First-principles data

1. antiperovskite Sc3InN: DFT (PBEsol) Drude plasma energy (mean over directions) 2.962 eV, resistivity times mean free path, ρλ (mean over directions) 19.90 10⁻¹⁶ Ω m², Poisson's ratio (Hill average) 0.193, longitudinal speed of sound in a polycrystal 6.788 km/s, transverse speed of sound in a polycrystal 4.188 km/s, elastic Debye temperature 532.2 K